At the DFT (r2SCAN) level, the (001) surface plane of HgRbSbSe₃ [P2₁/c] (4.2 Å thin film) shows an ionization potential (IP) of 4.83 eV.

At the r2SCAN+D3(BJ) level, Zr₄HfSSe₉ [Cm] shows an orientationally averaged effective hole mass (harmonic average) of 0.573 m₀ and a mixing enthalpy with respect to Cm Hf₅SSe₉ and Cm Zr₅SSe₉ of -0.826 meV/atom.